First-principles data

With PBE0-D3(BJ)//ωB97X-D3(BJ), we obtain for the gas-phase dissociation AlH(nBu) → AlH + nBu (remark: not checked against measurements) a bond dissociation energy at 0 K of 1.88 eV.